First-principles data

With vdW-DF-C09, we obtain for the (11-20) surface plane of Ga3Al2As5 (space group No. 160) (8.1 Å film) (remark: doubtful: it includes the strain energy of another functional's geometry) a surface energy of 0.86 J/m2.
Calculations on the (010) surface of PtPdTe4 (space group P21/c) (9.9 Å film) with HSE03 yield a calculated band gap of 0.00 eV.
With DFT-PBE, we obtain for the (010) surface plane of NiAg2Cu2Al5 (space group No. 8) (8.2 Å film) (remark: doubtful: it includes the strain energy of another functional's geometry) a surface energy of 1.17 J/m2.
Calculations on Zn_Ru in RuPdSi2 (space group No. 31) (25% Zn) with DFT-PBE yield a lattice constant a of 3.182 Å, a lattice constant b of 5.701 Å, a lattice constant c of 6.387 Å, a mean distance from the doped site to its 6 nearest neighbours of 2.593 Å and a change in volume per atom of 1.752 %.
Calculations on V_N⁰ (site 1 of 6) in YGaAl4N6 (space group No. 8) (36-atom cell) with DFT-PBEsol yield a net spin moment of the cell of 1 μB and a largest spin moment on one atom of 0.168 μB.
Calculations on Ti_Zr in ZrCl3 (space group No. 193) (1 in 6) with PBE+D3(BJ) yield a substitution energy of 0.48 eV.
Calculations on Fe_Ir in pyrite IrS2 (1 in 8) with DFT-PBEsol (remark: doubtful) yield a substitution energy of -0.72 eV.
With DFT-PBE, we obtain for MgCdZn2S4 (space group No. 160) an elastic constant C13 of 38.24 GPa, an elastic constant C33 of 112.2 GPa and an elastic constant C44 of 20.02 GPa.